Simulation summary

According to DFT-HSE06, CaGeSe2 (Pm) has a calculated smallest direct band-gap energy Eg,dir of 1.14 eV.
According to strained cells' stresses (r²SCAN), Al2TeSe4 (#87) has a P-wave modulus (AMSET input) of 50 GPa.